Simulation summary

[r2SCAN+U] Ag3V2F14 (space group P-1) (remark: the magnetic order is undecided): total magnetic moment per atom = 0.05 μ_B/atom
[r2SCAN] Ca3PbHgO6 (space group R-3c, No. 167): ΔEf = -2.01 eV atom⁻¹
[r2SCAN+rVV10] Rb2Be2O3 (space group R-3c, No. 167): ΔEf = -2.29 eV atom⁻¹
[r2SCAN+rVV10] YZrSb (space group I4/mmm): ΔEf = -0.96 eV atom⁻¹
[r2SCAN+U] La4Ni3O8 (space group I4/mmm, No. 139): maximum local magnetic moment = 1.39 μB, net magnetization = 0.00 T, FM stabilisation energy against the most favourable competing order = -64 meV per magnetic atom
[PBE] NdScN2 (space group R-3m, No. 166): mean atomic volume = 14.3 Å3/atom
[r2SCAN+U] AgCrO(SO4) (space group C2/c): maximum local magnetic moment = 2.26 μB, net magnetization = 0.00 T, FM stabilisation energy against the most favourable competing order = -51 meV per magnetic atom
[r2SCAN+rVV10] Tl3AsS3 (space group R3c, No. 161): crystallographic density Dx = 6.72 g/cm^3, decomposition energy (negative if stable) = 22 meV atom⁻¹, atomization energy per atom = 3.14 eV atom⁻¹; vs experiment: Tl3AsS3 (ellisite, R3m): density = 7.1 g/cm³ (synthetic)